According to rev-vdW-DF2, the reaction RuOF4(g) + 1/3 (CH3)3CNH2(g) → Ru(s) + 2/3 CF2O(g) + 1/3 HCN(g) + 1/3 CO(g) + 1/3 H2(g) + 8/3 HF(g) (remark: this method missed its lab check, putting depositions too far uphill) has an electronic contribution to the reaction energy of -1.76 eV, a ΔG at 200 °C with each gas at 1 bar of -3.96 eV, a ΔG at 300 °C with each gas at 1 bar of -4.38 eV and a ΔG at 400 °C with each gas at 1 bar of -4.79 eV.
At the r²SCAN+rVV10//rev-vdW-DF2 level, the reaction MoH2(EtCp)2(g) + 2 (CH3)3CNH2(g) → Mo(s) + 2 CH3CN(g) + 9 C2H4(g) (remark: this method missed its lab check, putting depositions too far uphill) shows an electronic contribution to the reaction energy of 9.66 eV, a ΔG at 200 °C with each gas at 1 bar of 2.49 eV, a ΔG at 300 °C with each gas at 1 bar of 1.14 eV and a ΔG at 400 °C with each gas at 1 bar of -0.19 eV.
According to r²SCAN+rVV10//rev-vdW-DF2, the reaction Rh(CH2CHCHCH2)Cp(g) + 9/2 N2H4(g) → Rh(s) + 9 HCN(g) + 10 H2(g) (remark: this method missed its lab check, putting depositions too far uphill) has an electronic contribution to the reaction energy of 10.93 eV, a ΔG at 200 °C with each gas at 1 bar of -0.85 eV, a ΔG at 300 °C with each gas at 1 bar of -2.74 eV and a ΔG at 400 °C with each gas at 1 bar of -4.65 eV.
According to r²SCAN+rVV10//rev-vdW-DF2, the reaction Ir(MeCp)(chd)(g) + 12 NH3(g) → Ir(s) + 12 HCN(g) + 39/2 H2(g) (chd: 1,3-cyclohexadiene) (remark: this method missed its lab check, putting depositions too far uphill) has an electronic contribution to the reaction energy of 27.83 eV, a ΔG at 200 °C with each gas at 1 bar of 11.37 eV, a ΔG at 300 °C with each gas at 1 bar of 8.87 eV and a ΔG at 400 °C with each gas at 1 bar of 6.33 eV.
At the rev-vdW-DF2 level, the reaction of gaseous MoCl4 with 4 SiH3Cl(g) to give solid MoSi2, 2 SiCl4(g) and 6 H2(g) (remark: this method missed its lab check, putting depositions too far uphill) shows an electronic contribution to the reaction energy of -4.63 eV, a ΔG at 200 °C with each gas at 1 bar of -5.69 eV, a ΔG at 300 °C with each gas at 1 bar of -5.88 eV and a ΔG at 400 °C with each gas at 1 bar of -6.07 eV.
According to r²SCAN+rVV10//rev-vdW-DF2, the reaction 19/6 NiAl(s) + NiCl2(g) → 5/6 Ni5Al3(s) + 1/3 [AlCl3]2(g) (remark: this method missed its lab check, putting depositions too far uphill) has an electronic contribution to the reaction energy of -3.07 eV, a ΔG at 200 °C with each gas at 1 bar of -2.41 eV, a ΔG at 300 °C with each gas at 1 bar of -2.28 eV and a ΔG at 400 °C with each gas at 1 bar of -2.15 eV.
According to RPBE//rev-vdW-DF2, the reaction Rh(Me-amd)(CO)2(g) → Rh(s) + 11/4 C(s) + CO2(g) + N2(g) + 9/4 CH4(g) (Me-amd: N,N'-dimethylacetamidinate) (remark: this method missed its lab check, putting depositions too far uphill) has an electronic contribution to the reaction energy of -2.67 eV, a ΔG at 200 °C with each gas at 1 bar of -4.62 eV, a ΔG at 300 °C with each gas at 1 bar of -4.98 eV and a ΔG at 400 °C with each gas at 1 bar of -5.33 eV.
According to optB88-vdW//rev-vdW-DF2, the reaction 3 IrCl(CO)3(g) + 13/6 Si3H8(g) → Ir3Si5(s) + 3/2 SiCl2(g) + 9 CO(g) + 26/3 H2(g) (remark: this method missed its lab check, putting depositions too far uphill) has an electronic contribution to the reaction energy of -0.05 eV, a ΔG at 200 °C with each gas at 1 bar of -8.67 eV, a ΔG at 300 °C with each gas at 1 bar of -10.28 eV and a ΔG at 400 °C with each gas at 1 bar of -11.89 eV.
At the optB88-vdW//rev-vdW-DF2 level, the reaction IrH(PF3)4(g) + 1/2 Si2Cl6(g) + H2(g) → IrSi(s) + 4 PF3(g) + 3 HCl(g) (remark: this method missed its lab check, putting depositions too far uphill) shows an electronic contribution to the reaction energy of 3.04 eV, a ΔG at 200 °C with each gas at 1 bar of -0.59 eV, a ΔG at 300 °C with each gas at 1 bar of -1.28 eV and a ΔG at 400 °C with each gas at 1 bar of -1.96 eV.
At the r²SCAN+rVV10//rev-vdW-DF2 level, the reaction W((CH3)3CN)2(N(CH3)2)2(g) + 2 SiH4(g) → WSi2(s) + 2 CH3C(CH2)CH3(g) + 2 CH3NCH2(g) + 3 H2(g) + 2 NH3(g) (remark: this method missed its lab check, putting depositions too far uphill) shows an electronic contribution to the reaction energy of 1.43 eV, a ΔG at 200 °C with each gas at 1 bar of -2.90 eV, a ΔG at 300 °C with each gas at 1 bar of -3.75 eV and a ΔG at 400 °C with each gas at 1 bar of -4.60 eV.
At the RPBE//rev-vdW-DF2 level, the reaction Ti(N(CH3)2)2Cl2(g) + 3 SiH2I2(g) → TiSi2(s) + 2 CH3NCH2(g) + SiCl2(g) + 4 H2(g) + 6 I(g) (remark: this method missed its lab check, putting depositions too far uphill) shows an electronic contribution to the reaction energy of 13.83 eV, a ΔG at 200 °C with each gas at 1 bar of 8.58 eV, a ΔG at 300 °C with each gas at 1 bar of 7.58 eV and a ΔG at 400 °C with each gas at 1 bar of 6.58 eV.